Calculated properties

vacant oxygen site near the boundary between amorphous SiO$_2$ and the ($\bar{2}$01) face of β-phase Ga$_2$O$_3$, β-Ga$_2$O$_3$ side of interface 2, 1.7 Å deep, site bound to 3 Ga atoms by DFT-r2SCAN (remark: one site in one model; a metastable level in HSE06; includes a wider rearrangement of the stack; the same calculation in HSE06 missed its lab check) -> (+1/0) defect level above E$_V$ of β-Ga$_2$O$_3$ 1.97 eV